Calculated properties

compound; symmetry; case; theory; remark; result
Ac4O4Br3Cl; I4mm; -; DFT-HSE06; doubtful: it includes the strain energy of another functional's geometry; enthalpy of mixing ΔH_mix from the P4/nmm end members AcOBr and AcOCl 4.083 meV/atom
tetragonal Au4RhSc5(110); No. 123; thickness t = 9.4 Å; MS0; doubtful: it includes the strain energy of another functional's geometry; surface energy γ 1.3 J m⁻²
RbK2P; Fm-3m; (110) surface, 8.4 Å film; DFT-PBEsol; doubtful: the gap is so narrow that the bands may be crossed or inverted; calculated bandgap 0.1 eV
cubic Ga4Ni4Ru3FeMn4; No. 215; -; DFT-HSE06; -; net magnetic moment μ 1.4 Bohr magnetons per atom